SbP in Fm-3m, (3 1 1) face | r2SCAN meta-GGA | surface energy 0.2 J/m²
antiperovskite Co4N | r2SCAN meta-GGA | energy of formation 0.1 eV per atom
AgBSe2 in Pna21, temperature: 900, bands: hse06, carriers: electrons, doping: 19 | strained cells' stresses (r2SCAN) | longitudinal modulus, as AMSET was given it 112 GPa
Bi17As2 in R3m | r2SCAN+rVV10 | energy of formation 0.0 eV per atom
Hf6Te2S in P-3m1 | isotropic Eliashberg theory in r2SCAN | superconducting temperature by isotropic Eliashberg theory in r2SCAN 0.0 K
RbBa3O2 in Pmmn, (001) surface | r2SCAN meta-GGA | work function 2.1 eV
Mn3NbO8 in P1, wavelength: 193 | HSE06 hybrid DFT | refractive index at 193 nm on HSE06's bands 2.13 | birefringence at 193 nm on HSE06's bands 0.285
Li5MgHf18N24 in P-3m1 | r2SCAN meta-GGA | shear modulus 192 GPa | Young's modulus 461 GPa
NdY2Ta3O12 in C2/c | r2SCAN meta-GGA | bulk modulus 157 GPa
AcAlS3 in Pnma | r2SCAN meta-GGA | bulk modulus 81 GPa
Ba12Hf6Zr5TiO36 in C2/m | r2SCAN meta-GGA | energy of formation -3.6 eV per atom
Na3PSe4 in P-421c | r2SCAN+rVV10 with the gap of HSE06, with independent particles | film's extinction coefficient k at 193 nm 1.09 | film's refractive index n at 193 nm 1.97